Crystal  Space group  Functional  Remark  Result
thortveitite-type manganese pyrophosphate  C2/m  r2SCAN+U  -  bulk modulus K 126 GPa
Ti13Sn8N7  R-3m  r2SCAN  the magnetic order is undecided  net magnetization 0.03 μ_B/atom
intermetallic Co5Ni4  I4/mmm  r2SCAN  -  maximum on-site magnetic moment 1.97 Bohr magnetons; magnetization 1.44 T; magnitude of the spin polarization at the Fermi level 70 %; energy gain of the FM state over the most stable alternative spin configuration 110 meV per magnetic atom
CaNi2O2 (calcium nickel oxide)  P-3m1  r2SCAN  -  shear modulus 60 GPa; Young's modulus of elasticity 157 GPa